Ba4Sn2Bi5 in P-1, #2, neutral tin monovacancy, 33 atoms per supercell; DFT-PBEsol; average DOS within approximately ±0.4 eV of the Fermi level 0.507 states/eV per atom